{"compound": "Ga2Se3", "space_group": "I4_1md", "system": "Cl substituting for Se (3-fold site), 1/24 substitution", "method": "r²SCAN+rVV10", "remark": "doubtful", "substitution energy E_sub [eV]": 1.00}
{"compound": "Hf2Nb3C5", "space_group": "C2/m", "system": "W substituting for Nb (site 2 of 2), 1 in 9", "method": "HSE06 hybrid DFT", "substitution energy E_sub [eV]": 1.74}
{"compound": "NiKCs2F6", "space_group": "Fm-3m", "system": "Sr substituting for Cs, 1/8 substitution", "method": "AM05", "remark": "doubtful: it includes the strain energy of another functional's geometry", "substitution energy E_sub [eV]": -3.40}
{"compound": "AlY4S3", "space_group": "Cmmm", "system": "Ga substituting for Al, 1/4 substitution", "method": "DFT-LDA", "remark": "doubtful: it includes the strain energy of another functional's geometry", "substitution energy E_sub [eV]": -1.03}
{"compound": "Zn6W", "space_group": "Fm-3m", "system": "Ta substituting for W, 1/4 substitution", "method": "DFT (PBEsol)", "substitution energy E_sub [eV]": 0.26}
{"compound": "CaCs2I4", "space_group": "I4/mmm", "system": "Cl substituting for I (2-fold site), 1/20 substitution", "method": "r2SCAN meta-GGA", "substitution energy E_sub [eV]": -0.69}
{"compound": "KBrF4", "space_group": "I4/mcm", "system": "Ba substituting for K, 1/4 substitution", "method": "DFT (PBEsol)", "substitution energy E_sub [eV]": -2.42}
{"compound": "AgMg2BaGe", "space_group": "I4mm", "system": "Zn substituting for Ge, 1/5 substitution", "method": "TM", "remark": "doubtful: it includes the strain energy of another functional's geometry", "substitution energy E_sub [eV]": 1.45}
{"compound": "Co3FeSc4", "space_group": "I4/mmm", "system": "Ga substituting for Co (site 1 of 2), 1/12 substitution", "method": "r²SCAN+rVV10", "substitution energy E_sub [eV]": -0.63}
{"compound": "Au2Zn2Al", "space_group": "P2/c", "system": "Ge substituting for Al, 1 in 6", "method": "AM05", "remark": "doubtful: it includes the strain energy of another functional's geometry", "substitution energy E_sub [eV]": 1.04}
{"compound": "Ti2CuSb3", "space_group": "P-4m2", "system": "Ge substituting for Sb (5-fold site), 1/12 substitution", "method": "DFT-LDA", "remark": "doubtful: it includes the strain energy of another functional's geometry", "substitution energy E_sub [eV]": 0.59}
{"compound": "HgAg2GeSTe3", "space_group": "Cm", "system": "Cl substituting for S, 1/4 substitution", "method": "HSE06 hybrid DFT", "remark": "doubtful", "substitution energy E_sub [eV]": 0.13}
{"compound": "ZnY6Te3S2", "space_group": "C2/m", "system": "Cl substituting for S, 1/6 substitution", "method": "DFT-LDA", "remark": "doubtful: it includes the strain energy of another functional's geometry", "substitution energy E_sub [eV]": 1.35}
{"compound": "GaAl5PAs5", "space_group": "Pmm2", "system": "Si substituting for P, 1 in 4", "method": "r2SCAN meta-GGA", "substitution energy E_sub [eV]": 2.37}
{"compound": "Al5Ga2P7", "space_group": "R3m", "system": "As substituting for P (site 5 of 7), 1/21 substitution", "method": "HSE06 hybrid DFT", "remark": "doubtful: it includes the strain energy of another functional's geometry", "substitution energy E_sub [eV]": 0.26}
{"compound": "SrGa6", "space_group": "P4/mmm", "system": "Si substituting for Ga (3-fold site), 1 in 24", "method": "r2SCAN meta-GGA", "substitution energy E_sub [eV]": 0.62}
{"compound": "Mg2Si", "space_group": "Fm-3m", "system": "Cl substituting for Si, 1 in 16", "method": "vdW-DF", "remark": "doubtful: it includes the strain energy of another functional's geometry", "substitution energy E_sub [eV]": -0.40}
{"compound": "PtCu3", "space_group": "Pm-3m", "system": "Mo substituting for Cu, 1 in 24", "method": "rev-vdW-DF2", "remark": "doubtful: it includes the strain energy of another functional's geometry", "substitution energy E_sub [eV]": 0.61}
{"compound": "In2Ba3P4", "space_group": "C2/c", "system": "Cd substituting for In, 1/8 substitution", "method": "HSE06 hybrid DFT", "substitution energy E_sub [eV]": 1.25}
{"compound": "Al4NiPt3", "space_group": "P4/mmm", "system": "Cu substituting for Pt (14-fold site), 1/12 substitution", "method": "SevenNet-l3i5 (machine-learned potential)", "remark": "doubtful: it relaxed to a cell whose proportions differ from the given one's by over 8%", "substitution energy E_sub [eV]": 1.45}
{"compound": "TiHf3S2Se6", "space_group": "P3m1", "system": "Sb substituting for Se (site 4 of 6), 1/18 substitution", "method": "rVV10", "substitution energy E_sub [eV]": 2.46}
{"compound": "CoRh5La8", "space_group": "I-4", "system": "Mn substituting for Rh (site 1 of 2), 1/10 substitution", "method": "WC", "remark": "doubtful: it includes the strain energy of another functional's geometry", "substitution energy E_sub [eV]": 3.01}
{"compound": "AlPt4La2Si3", "space_group": "C222", "system": "Pb substituting for Si (4-fold site), 1/9 substitution", "method": "HSE06 hybrid DFT", "substitution energy E_sub [eV]": 1.37}
{"compound": "Al4N3P", "space_group": "Cmc2_1", "system": "C substituting for N (site 1 of 2), 1/18 substitution", "method": "BEEF-vdW", "remark": "doubtful: it includes the strain energy of another functional's geometry", "substitution energy E_sub [eV]": 3.38}
{"compound": "Sn2PtIrMg4", "space_group": "P-6m2", "system": "Ni substituting for Ir, 1/4 substitution", "method": "r2SCAN meta-GGA", "remark": "doubtful", "substitution energy E_sub [eV]": 1.13}
{"compound": "MnCo2Ge", "space_group": "Fm-3m", "system": "Ti substituting for Co, 1 in 16", "method": "DFT (PBEsol)", "remark": "doubtful", "substitution energy E_sub [eV]": 0.42}
{"compound": "Nb5B2P", "space_group": "Fmmm", "system": "As substituting for P, 1/4 substitution", "method": "r²SCAN+D3(BJ)-ATM+SOC", "remark": "doubtful: it includes the strain energy of another functional's geometry", "substitution energy E_sub [eV]": 0.83}
{"compound": "Sc2GeSe4", "space_group": "I41/amd", "system": "In substituting for Ge, 1 in 4", "method": "DFT-LDA", "substitution energy E_sub [eV]": -0.66}
{"compound": "AlPt3", "space_group": "Pm-3m", "system": "Sn substituting for Pt, 1/24 substitution", "method": "optPBE-vdW", "remark": "doubtful: it includes the strain energy of another functional's geometry", "substitution energy E_sub [eV]": -0.19}
{"compound": "RhNb", "space_group": "Pmma", "system": "In substituting for Nb (site 1 of 2), 1/12 substitution", "method": "HSE06 hybrid DFT", "substitution energy E_sub [eV]": 0.23}
{"compound": "Ge7SSe2Te4", "space_group": "Cm", "system": "Bi substituting for Te (site 2 of 4), 1 in 12", "method": "rMS-RPBEl", "remark": "doubtful: it includes the strain energy of another functional's geometry", "substitution energy E_sub [eV]": 1.27}
{"compound": "W3NbS6Se2", "space_group": "Imm2", "system": "As substituting for Se, 1/4 substitution", "method": "PET-MAD-S 1.6 (machine-learned potential)", "remark": "doubtful: it includes the strain energy of another functional's geometry", "substitution energy E_sub [eV]": 1.21}